cleavage of iodine from surface-bound Al(CH3)ClI, with Al(CH3)Cl and I both staying adsorbed, on θ-CuAl2(001) terminated by aluminum
functional: RPBE//rev-vdW-DF2
activation energy from the adsorbed reactant: 0.19 eV
transition-state energy referenced to the vapour-phase reactant: -0.86 eV

wet-etch step in which aqueous HF2⁻ breaks the Si-O bond of the SiO2 cluster model Si(OH)3-OSiH3, 1 further explicit water, etchant at 1 mol/L, associative path
functional: ωB97M-V/SMD//B3LYP-D4
remark: this method missed its lab check; the change with temperature is unreliable; with so few waters the separated reactants lie too high, so the etchant seems too reactive
Gibbs energy of activation at 80 °C taken as the largest increase from the reactants or any preceding minimum: 48.5 kJ mol⁻¹
common logarithm of the transition-state theory (TST) rate per bond per second in 1 molar etchant at 80 °C: 5.7

hexagonal La2O3 (P-3m1), vacancy of O next to a vacancy of O, charge -2, spin 1, on the O site with 6 La at a mean 2.73 Å and the O site with 4 La at a mean 2.39 Å, about Cs symmetry, nucleus: La with 6 O at 2.34 to 2.73 Å, 6.73 Å from the atom with the most spin, mean of 2 alike
functional: PBEsol on HSE06 geometries
N↑ − N↓ in the atom's Voronoi cell: 0.004 electrons

orthorhombic TiSi2 (Fddd), free-standing (001) slab, 1.49 nm thick,, a < b < c, 7 atomic layers thick, T = 300 K, transport along [1-10], projected onto atomic spheres
functional: r²SCAN
fraction of the ballistic conductance carried by layer 7 from the top (Ti/Si): 22.3 %